{"formula": "Si", "sg": "Fd-3m", "case": "interstitial Al at the 90° Shockley partial, Burgers vector 1/6⟨112⟩, line along ⟨110⟩, glide plane (111), core structure: glide set, with the double-period reconstruction, one defect per 15.4 Å of line", "xc": "HSE06 on r2SCAN geometries", "remark": "the same calculation in r2SCAN missed its lab check", "binding energy to the dislocation in charge state +1 (positive = attractive) [eV]": 1.22}
{"formula": "CSi", "sg": "P6₃mc", "case": "C vacancy at the threading edge (a-type) dislocation, polytype 4H, 1/3⟨11-20⟩(11̄00) slip system, ξ = [0001], minimum-energy core among those found, linear defect density of 1 per 10.1 Å", "xc": "r2SCAN meta-GGA", "remark": "this method missed its lab check in Si; may not be converged with the cell's size; a better reconstructed core would probably bind less", "E_b to the dislocation (E_b > 0 attractive), E_F at midgap, q_core = 0, q_bulk = +2 [eV]": 5.35, "binding energy to the dislocation in charge state +2 (positive = attractive) [eV]": 3.52, "binding energy to the dislocation in charge state +1 (positive = attractive) [eV]": 4.63, "binding energy to the dislocation in charge state 0 (positive = attractive) [eV]": 5.35}
{"formula": "GaAs", "sg": "F-43m", "case": "S on As's site at the Ga core of the Lomer edge dislocation, Burgers vector 1/2⟨110⟩, line along ⟨110⟩, glide plane (001), core structure: 5/7 ring, one defect per 16.0 Å of line", "xc": "r2SCAN meta-GGA", "remark": "this method missed its lab check in Si; the clean dislocation would itself be charged; includes the potential of a charged line, which depends on the cell; the crystal between the cell's cores is strongly sheared", "binding energy to the dislocation in charge state +1 (positive = attractive) [eV]": 1.07}